| Compound | Case | Method | Remark | log10 of the uptake selectivity for Ru(0001) over SiOCH (ratio of rates) at 250 °C | log10 of the uptake selectivity for Ru(0001) over SiOCH (ratio of rates) at 350 °C |
|---|---|---|---|---|---|
| bare Ru(0001) vs. methylated a-SiO₂ as a SiOCH model (2.8 nm⁻² Si-CH₃, 1.4 nm⁻² OH) | initial uptake of bis(ethylcyclopentadienyl)ruthenium after the inhibitor bis(dimethylamino)dimethylsilane (100 Pa; a layer with a one-molecule gap in each cell wherever it stays, which leaves SiOCH with none), precursor supplied at 10 Pa | transition-state theory on optB88-vdW//r2SCAN+rVV10 (no better than guessing on published processes) | r2SCAN+rVV10 missed its lab check on sticking probabilities; first steps on ideal surfaces, not a film's selectivity; one patch of a glass that a learned potential made; the slab may have a lower form; this approach missed its lab check on selectivity; uptake on Ru(0001) may be too high; uptake on SiOCH may be too high | 14.7 | 12.3 |